Calculated properties

| Crystal | Symmetry | System | Theory | Energy gap E_g of the band structure used, at the HSE06+SOC level [eV] |
|---|---|---|---|---|
| SrCuAs | P63/mmc | - | r²SCAN's bands fitted to HSE06's (with spin-orbit coupling) | 0.64 |
| P4 Sr3 | #43 | temperature: 900, bands: hse06, carriers: holes, doping: 19 | r²SCAN's bands fitted to HSE06's (with spin-orbit coupling) | 1.52 |
| Cd1 Mg1 S1 Se1 | #156 | - | r²SCAN's bands fitted to HSE06's (with spin-orbit coupling) | 2.26 |
| lanthanum magnesium titanate | #14 | - | r²SCAN's bands fitted to HSE06's (with spin-orbit coupling) | 4.91 |
| NaInS2 | R-3m | - | r²SCAN's bands fitted to HSE06's (with spin-orbit coupling) | 2.80 |
| B2 C6 Ca1 | #42 | - | r²SCAN's bands fitted to HSE06's (with spin-orbit coupling) | 1.01 |
| Ag2 Be1 Ge1 O4 | #82 | - | r²SCAN's bands fitted to HSE06's (with spin-orbit coupling) | 2.16 |
| Cd1 Mg1 Te4 Zn2 | #82 | temperature: 900, bands: hse06, carriers: holes, doping: 19 | r²SCAN's bands fitted to HSE06's (with spin-orbit coupling) | 2.04 |
| orthorhombic BaZn₂As₂ | - | - | r²SCAN's bands fitted to HSE06's (with spin-orbit coupling) | 0.76 |
| KAgSe | P4/nmm | - | r²SCAN's bands fitted to HSE06's (with spin-orbit coupling) | 1.34 |
| LaAsP4 | P21/m | - | r²SCAN's bands fitted to HSE06's (with spin-orbit coupling) | 0.60 |
| Be5Te3Se2 | C2 | temperature: 600, bands: hse06, carriers: holes, doping: 19 | r²SCAN's bands fitted to HSE06's (with spin-orbit coupling) | 2.61 |